Calculated properties

CdMg4S4Se (space group I-4m2) by PET-OMat-S (machine-learned potential) -> volume 24 Å³ per atom